Computed values

* rhombohedral Se2TlY (R-3m): GW (G0W0@PBE) calculated direct band gap 2.680 eV
* MgCdS2 (P-4m2): PBEsol calculated direct band gap 2.030 eV
* half-Heusler FeSbTa (F-43m): r2SCAN enthalpy of formation -0.20 eV/atom
* rock-salt calcium selenide (Fm-3m): PBEsol VRH Poisson's ratio 0.227, polycrystalline longitudinal sound velocity 5.020 km/s, transverse sound velocity vt of the polycrystalline aggregate 2.983 km/s, Debye temperature ΘD from the average sound velocity 335.2 K